Simulation summary

| Formula | Space group | Case | Theory | Remark | Result |
|---|---|---|---|---|---|
| trigonal CuZn₂S₂I | P3m1, no. 156 | - | r2SCAN meta-GGA | - | K0 64 GPa |
| pyrite-type ZnSe₂ | - | temperature: 900, bands: hse06, carriers: electrons, doping: 19 | strained cells' stresses (r²SCAN) | - | P-wave modulus (AMSET input) 107 GPa |
| tetragonal Cu₂HgTiSe₄ | I4̄2m, no. 121 | (001) surface plane | r2SCAN meta-GGA | may be polar | E_surf 0.94 J/m2 |
| monoclinic Rb₄FeCrO₈ | P2₁/m, no. 11 | (102̄) surface plane | r2SCAN meta-GGA | - | E_surf 0.27 J/m2 |
| Mg8Ni3Mn2O13 | P1 | - | r2SCAN meta-GGA | - | density 4.65 g/cm3; energy relative to the most stable decomposition products 49 meV/atom; crystal binding energy relative to isolated atoms 5.11 eV per atom |
| MgSc5O8 | R-3m | - | r2SCAN meta-GGA | - | net spin moment 0.00 μB/atom |
| tetragonal La₃Ni₂N₃ | I4/mmm, no. 139 | (110) surface plane, non-spin-polarized | r2SCAN meta-GGA | - | E_surf 0.92 J/m2 |
| Cu5AgAl6Si11P20Se4 | P1 | - | HSE06 hybrid DFT | - | theoretical direct band gap 2.11 eV; theoretical band-gap energy (incl. SOC) 1.99 eV; density 3.35 g/cm3; energy relative to the most stable decomposition products 25 meV/atom |
| Zr2SiN4 | Fd-3m | (210) surface | r2SCAN meta-GGA | - | E_surf 1.21 J/m2 |
| orthorhombic Si₂B₂O₇ | Pmn2₁, no. 31 | - | HSE06 hybrid DFT | - | volume per atom 11.3 Å³/atom |
| Zr2Os3Sb2 | R3m | - | r2SCAN meta-GGA | - | net spin moment 0.00 μB/atom |
| pyrochlore Gd₂Mn₂O₇ | - | - | HSE06 hybrid DFT | - | theoretical direct band gap 2.48 eV; theoretical band-gap energy (incl. SOC) 2.47 eV |